First-principles data

Calculations on NiSi3P4(100) covered by In(001) with r2SCAN+rVV10 (remark: this method failed a lab check: work of separation) yield a work of separation of 1.32 J/m².